Calculated properties

crystal; space group; system; method; remark; result
low-density amorphous InGaZnO4 (4.75 g/cm³); -; "Zn atom (neighbours O at 1.91, 1.91 and 2.08 Å; H at 1.68 Å; nearest metal Ga at 3.12 Å; 1.68 Å from the defect) at interstitial H (charge -1; as H on metal; nearest metals Zn at 1.7 Å, In at 1.9 Å, In at 3.4 Å, Zn at 3.5 Å and Ga at 3.5 Å)"; LAK ΔSCF on r2SCAN geometries; "not checked against measurements; a learned potential made the glass; usually not the lowest form at this charge; includes a lasting rearrangement of the glass; without the cell's charged background, about 0.2 eV higher per unit of positive charge"; Zn 2p core-level binding energy shift relative to the Zn average in the defect-free film -0.67 eV
diamond cubic silicon; Fd-3m; point defect Y_i, charge +2, spin 1/2, about C3v symmetry, nucleus: Si with 4 Si at 2.31 to 2.54 Å and 1 Y at 2.55 Å, 2.55 Å from the atom with the most spin; PBEsol on HSE06 geometries; -; Voronoi atomic spin population ρ 0.029 electrons